DFT results

[DFT (PBEsol)] MoRe3O12 (P4/mmm): average DOS within approximately ±0.4 eV of the Fermi level = 0.203 states/eV per atom
[DFT (r2SCAN)] orthorhombic WP2, (0 1 0) surface, 11.1 Å film: vacuum work function = 4.98 eV
[DFT (PBEsol)] alpha-Nb2C (Pnma), (1 0 0) surface, 21.7 Å film: ⟨dNN⟩ = 2.148 angstrom, separation of the film's two opposite outermost atomic planes = 20.29 angstrom, shortest interatomic contact = 2.076 angstrom
[DFT (PBE)] IrTiO4 (Cmmm): average DOS within approximately ±0.2 eV of the Fermi level = 0.393 states/eV per atom